Computed values

According to r2SCAN, Ba3C6NF2 (R3m) has a ΔE<sub>f</sub> of -1.21 eV atom⁻¹.

According to optB86b-vdW, tantalum(IV) selenide (R-3m, no. 166) has a ΔE<sub>f</sub> of -0.79 eV atom⁻¹.

According to r2SCAN, KAuAl2Te3Se (I41/acd) has a ΔE<sub>f</sub> of -0.69 eV atom⁻¹.

According to r2SCAN, LiAg2Sb (Fm-3m) has a ΔE<sub>f</sub> of -0.20 eV atom⁻¹.

At the r²SCAN+U level, ZnBeFe2Si2O8 (R3) shows a ΔE<sub>f</sub> of -2.44 eV atom⁻¹.

At the r2SCAN level, BiRe<sub>2</sub>O<sub>6</sub> (C2/c, no. 15) shows a ΔE<sub>f</sub> of -1.61 eV atom⁻¹.

At the r2SCAN level, TiBeB (P6<sub>3</sub>/mmc, no. 194) shows a ΔE<sub>f</sub> of -0.59 eV atom⁻¹.

According to r2SCAN, Sr3In4Ga2As6 (P63mc) has a ΔE<sub>f</sub> of -0.78 eV atom⁻¹.